[DFT (PBEsol)] hexagonal GaGe in P6_3/mmc: density of states within about 0.2 eV of the Fermi level = 0.455 states/eV per atom, mean Fermi velocity = 11.41 10⁵ m/s
[PBE+U] orthorhombic Al4Cr2O9 in Pbam: largest spin moment on one atom = 3.040 μB
[DFT (PBEsol)] monoclinic Ag2Ni3Sn2 in Cm, biaxial ε∥ = -1.5%, (010) plane: volume = 16 Å³ per atom
[DFT (PBE)] niobium diselenide, 2D form: lowest optical phonon at the zone centre (negative if imaginary) = 122.2 cm⁻¹
[DFT (PBE)] Hf3ZrO8 in Amm2, +1% uniaxial strain along [001]: longest distance from O to its first shell of neighbours = 2.076 Å, mean transverse strain = -0.093 %
[DFT (PBE)] orthorhombic GeN3P in Amm2: computed smallest direct gap = 1.130 eV
[DFT (PBE)] LiOsSi2O6 in Fm-3m: density = 5.181 g/cm³, mean distance to the nearest neighbour = 2.051 Å, lattice constant a = 7.651 Å, mean distance from the Si site to its 12 nearest neighbours = 2.705 Å
[DFT (PBE)] monoclinic HfO8SnZn4 in P2/m: mean electron mass = 0.24 electron masses
[MACE-MPA-0 (machine-learned potential)] trigonal Pt5Rh2Ru7 in P3m1 (remark: without LO-TO splitting): top optical phonon = 254 cm⁻¹
[LDA+U] tetragonal CoFPSn in P4/mmm: computed band gap = 0.0 eV
[DFT (PBE)] In2SSb2Te5, 2D form: computed band gap = 0.6 eV
[DFT (PBEsol)] tetragonal AgTe2Tl in I-4m2: density of states within about 0.2 eV of the Fermi level = 0.353 states/eV per atom, mean Fermi velocity = 8.544 10⁵ m/s
[WC] BiSb5Se9, 2D form: electron affinity = 5.0 eV
[r2SCAN meta-GGA] hexagonal CaIn2 in P6_3/mmc, +2.4% biaxial strain in (0001), no Poisson relaxation (remark: doubtful): energy relative to the unstrained cell = 11.59 meV/atom
[SevenNet-0 (machine-learned potential)] orthorhombic Hf2O6PbSr in Amm2: bulk modulus = 131 GPa
[PET-OMat-S (machine-learned potential)] monoclinic Ge2N8Si3Sn in Pm: lowest optical phonon at the zone centre (negative if imaginary) = 90.31 cm⁻¹